Simulation summary

2H-AlN, Al-on-N antisite, net magnetization 2 μB (q = 0), 1 μB (q = -1) by DD-r2SCAN (remark: such values missed their lab check) -> full width at half maximum of the emission band at 0 K for electron capture at charge 0 0.49 eV, spectral width of the emission at T = 0 K (h⁺ capture, initial q = -1) 0.50 eV
4H-SiC, substitutional P impurity at the Si site complexed with a C vacancy, cubic-like C and Si lattice sites, q = +1: m_tot = 0 μ_B, q = 0: m_tot = 1 μ_B, metastable geometry used for q = +1 by r2SCAN (remark: such values missed their lab check) -> spectral width of the emission at T = 0 K (h⁺ capture, initial q = 0) 0.36 eV
monoclinic HfO2 (No. 14), substitutional Nb impurity at the Hf site complexed with H in an interstitial position, N↑ − N↓ equivalent to 0 μB at q = +2 and 1 μB at q = +1, higher-lying local minimum at q = +1 by HISS (remark: the pair isn't bound at some charges; such values missed their lab check) -> full width at half maximum of the emission band at 0 K for electron capture at charge +2 0.61 eV
diamond cubic Si, Ga on a lattice site complexed with Ga on a lattice site, net magnetization 1 μB (q = -1), 0 μB (q = -2) by HISS (remark: the pair isn't bound at some charges; such values missed their lab check) -> spectral width of the emission at T = 0 K (h⁺ capture, initial q = -2) 0.18 eV
C (Fd-3m), vacancy of C next to a vacancy of C, net spin 1 μB at charge +1 and 2 μB at charge 0 by HSE06 (remark: the spin is unsure; such values missed their lab check) -> full width at half maximum of the emission band at 0 K for electron capture at charge +1 0.23 eV, spectral width of the emission at T = 0 K (h⁺ capture, initial q = 0) 0.20 eV
alpha-Al2O3, substitutional Ga impurity at the Al site complexed with an O vacancy, net magnetization 1 μB (q = -1), 0 μB (q = -2) by DD-r2SCAN (remark: such values missed their lab check) -> spectral width of the emission at T = 0 K (h⁺ capture, initial q = -2) 0.64 eV
baddeleyite (ZrO2), substitutional N impurity at the O site, oxygen site having 3 zirconium neighbours, mean distance 2.09 Å, excess of spin-up over spin-down worth 0 μB at charge +5 and 1 μB at charge +4 by r2SCAN (remark: it has rearranged away from the named sites; a lower electronic state was found; such values missed their lab check) -> full width at half maximum of the emission band at 0 K for electron capture at charge +5 0.59 eV
beta-Ga2O3, substitutional Mg impurity at the Ga site complexed with a Ga vacancy, 4-fold O-coordinated Ga site (mean distance 1.84 Å) and 6-fold O-coordinated Ga site (mean distance 2.00 Å), total magnetic moment 2 μB for q = -2 and 1 μB for q = -3, metastable configuration for q = -3 by r2SCAN (remark: the pair isn't bound at some charges; the host also self-traps holes; its two charges lie on unlike sites; such values missed their lab check) -> spectral width of the emission at T = 0 K (h⁺ capture, initial q = -3) 0.44 eV
hexagonal GeO2, O vacancy, N↑ − N↓ equivalent to 1 μB at q = +1 and 0 μB at q = 0, higher-lying local minimum at q = 0 by HSE06 (remark: one charge is never the lowest (negative U); such values missed their lab check) -> spectral width of the emission at T = 0 K (h⁺ capture, initial q = 0) 0.52 eV
MgO (No. 225), substitutional Tc impurity at the Mg site, net magnetization 2 μB (q = +3), 3 μB (q = +2) by HSE06 (remark: such values missed their lab check) -> full width at half maximum of the emission band at 0 K for electron capture at charge +3 0.72 eV
ZrHfO4 (No. 7), substitutional F impurity at the O site complexed with H in an interstitial position, O site, 1 Hf + 2 Zr neighbours at a mean 2.11 Å, net moment 1 μB at charge -1 and 0 μB at charge -2 by DD-r2SCAN (remark: one charge is never the lowest (negative U); one vibration describes it poorly; the host also self-traps holes; such values missed their lab check) -> spectral width of the emission at T = 0 K (h⁺ capture, initial q = -2) 0.44 eV
hexagonal La2O3 (P-3m1), Co on La's site, net spin 2 μB at charge -2 and 1 μB at charge -3 by r2SCAN (remark: it has rearranged away from the named sites; the host also self-traps holes; such values missed their lab check) -> spectral width of the emission at T = 0 K (h⁺ capture, initial q = -3) 0.46 eV
wurtzite GaN (P63mc), Mn on Ga's site next to S on N's site, net spin 4 μB at charge +1 and 5 μB at charge 0, in a metastable form at charge +1 by HSE06 (remark: such values missed their lab check) -> full width at half maximum of the emission band at 0 K for electron capture at charge +1 0.48 eV
β-Si3N4, substitutional P impurity at the Si site complexed with a substitutional P impurity at the Si site, N↑ − N↓ equivalent to 1 μB at q = +1 and 0 μB at q = 0, higher-lying local minimum at q = 0 by DD-r2SCAN (remark: one charge is never the lowest (negative U); such values missed their lab check) -> full width at half maximum of the emission band at 0 K for electron capture at charge +1 0.61 eV, spectral width of the emission at T = 0 K (h⁺ capture, initial q = 0) 0.64 eV
wurtzite ZnO, substitutional Cu impurity at the Zn site complexed with a Zn vacancy, N↑ − N↓ equivalent to 2 μB at q = -1 and 1 μB at q = -2, higher-lying local minimum at q = -1 by HISS (remark: such values missed their lab check) -> full width at half maximum of the emission band at 0 K for electron capture at charge -1 0.46 eV, spectral width of the emission at T = 0 K (h⁺ capture, initial q = -2) 0.38 eV
rutile SnO2 (P42/mnm), Ag on Sn's site, net spin 1 μB at charge 0 and 2 μB at charge -1 by HISS (remark: such values missed their lab check) -> full width at half maximum of the emission band at 0 K for electron capture at charge 0 0.59 eV, spectral width of the emission at T = 0 K (h⁺ capture, initial q = -1) 0.47 eV
HfSiO4 (No. 141), substitutional Ge impurity at the Hf site, net magnetization 1 μB (q = -1), 0 μB (q = -2) by DD-r2SCAN (remark: one charge is never the lowest (negative U); such values missed their lab check) -> full width at half maximum of the emission band at 0 K for electron capture at charge -1 0.64 eV, spectral width of the emission at T = 0 K (h⁺ capture, initial q = -2) 0.52 eV
ZnGaInO4 (No. 10), substitutional N impurity at the O site complexed with a Zn-on-Ga antisite, ordered cations, at the O site with nearest neighbours 2 Ga + 2 Zn (d_avg = 2.03 Å), spin moment 1 μB in the -1 charge state and 0 μB in the -2 charge state by DD-r2SCAN (remark: the pair isn't bound at some charges; such values missed their lab check) -> spectral width of the emission at T = 0 K (h⁺ capture, initial q = -2) 0.42 eV
BN (F-43m), B on N's site, net spin 0 μB at charge +4 and 1 μB at charge +3 by HISS (remark: one charge is never the lowest (negative U); an unsure charge correction; such values missed their lab check) -> full width at half maximum of the emission band at 0 K for electron capture at charge +4 0.67 eV